DFT results

hexagonal Cu2InGaO4 (space group P-6m2)
functional: MACE-MPA-0 (machine-learned potential)
frequency of the lowest Γ-point optical mode (negative values denote imaginary frequencies): 28.98 cm-1

cubic Ni2GeS4 (space group Fd-3m)
functional: LDA
frequency of the lowest Γ-point optical mode (negative values denote imaginary frequencies): 94.59 cm-1

monoclinic Li5AgSe4 (space group C2/m)
functional: SevenNet-l3i5 (machine-learned potential)
frequency of the lowest Γ-point optical mode (negative values denote imaginary frequencies): 63.45 cm-1

tetragonal AlB4N5 (space group I-4)
functional: PET-MAD-S 1.6 (machine-learned potential)
frequency of the lowest Γ-point optical mode (negative values denote imaginary frequencies): 463.1 cm-1

monoclinic C5H6O2 (space group P2_1/c)
functional: rVV10
frequency of the lowest Γ-point optical mode (negative values denote imaginary frequencies): 26.84 cm-1

orthorhombic LaCoGaSi (space group Cmcm)
functional: r²SCAN
frequency of the lowest Γ-point optical mode (negative values denote imaginary frequencies): -49.92 cm-1

tetragonal TiAg2Al (space group P4/mmm), fixed TiCu2Al cell
functional: PET-OMat-S (machine-learned potential)
frequency of the lowest Γ-point optical mode (negative values denote imaginary frequencies): 136.5 cm-1

tetragonal AsGaO2S (space group P4mm)
functional: PBEsol
frequency of the lowest Γ-point optical mode (negative values denote imaginary frequencies): -172.8 cm-1
⟨ε_∞⟩: 8.977
polarization-averaged long-wavelength refractive index: 2.996
linear birefringence (e-ray index minus o-ray index): -0.615

Sr2PtAuGa12 (space group I4/mmm)
functional: PET-OMAD-S (machine-learned potential)
frequency of the lowest Γ-point optical mode (negative values denote imaginary frequencies): 49.35 cm-1

tetragonal LaCoGa6 (space group P4/mmm)
functional: PET-OMat-S (machine-learned potential)
frequency of the lowest Γ-point optical mode (negative values denote imaginary frequencies): 64.21 cm-1

rhombohedral InAl4P4Sb (space group R3m)
functional: PET-OMAD-S (machine-learned potential)
frequency of the lowest Γ-point optical mode (negative values denote imaginary frequencies): 18.45 cm-1

tetragonal La2Ru2GaSi (space group P4mm)
functional: PET-OMat-S (machine-learned potential)
frequency of the lowest Γ-point optical mode (negative values denote imaginary frequencies): 80.72 cm-1

tetragonal Pd2Pt3Ni2 (space group I4mm)
functional: EAM (force field)
frequency of the lowest Γ-point optical mode (negative values denote imaginary frequencies): 51.77 cm-1

PuGa2 (space group P6/mmm)
functional: LDA
remark: doubtful: it relaxed to a cell whose proportions differ from the given one's by over 8%
frequency of the lowest Γ-point optical mode (negative values denote imaginary frequencies): 96.99 cm-1

tetragonal Sr2CaSnO (space group P4/mmm)
functional: PBEsol
frequency of the lowest Γ-point optical mode (negative values denote imaginary frequencies): 83.14 cm-1

Ba2Ca2ZnCu (space group Amm2)
functional: PET-OMat-S (machine-learned potential)
frequency of the lowest Γ-point optical mode (negative values denote imaginary frequencies): 44.91 cm-1

tetragonal ScTa2Al4 (space group I4/mmm)
functional: PBEsol
frequency of the lowest Γ-point optical mode (negative values denote imaginary frequencies): 126.0 cm-1

monoclinic BaMgAsO4F (space group C2/c)
functional: SevenNet-0 (machine-learned potential)
frequency of the lowest Γ-point optical mode (negative values denote imaginary frequencies): 40.75 cm-1

tetragonal NiCu7 (space group I4/mmm)
functional: EAM (force field)
frequency of the lowest Γ-point optical mode (negative values denote imaginary frequencies): 125.3 cm-1

rutile MgF2 (space group P4_2/mnm), (110) plane strained biaxially by +3%
functional: r²SCAN
frequency of the lowest Γ-point optical mode (negative values denote imaginary frequencies): 100.3 cm-1
⟨ε_∞⟩: 1.944
polarization-averaged long-wavelength refractive index: 1.394
lab value: unstrained MgF2 (P42/mnm): refractive index = 1.39 (at 500 nm, wavelength approximate); unstrained MgF2 (rutile, P42/mnm): electronic permittivity = 1.9

monoclinic Sb2SSeTe (space group C2/m)
functional: rev-vdW-DF2
frequency of the lowest Γ-point optical mode (negative values denote imaginary frequencies): 46.37 cm-1

Ir2CoPdSi2 (space group P3m1)
functional: PET-OMat-S (machine-learned potential)
frequency of the lowest Γ-point optical mode (negative values denote imaginary frequencies): 61.04 cm-1

monoclinic AuSbS (space group C2/m)
functional: PET-OMAD-S (machine-learned potential)
frequency of the lowest Γ-point optical mode (negative values denote imaginary frequencies): 50.98 cm-1

monoclinic HfTiPt10 (space group C2/m)
functional: SevenNet-l3i5 (machine-learned potential)
frequency of the lowest Γ-point optical mode (negative values denote imaginary frequencies): 57.36 cm-1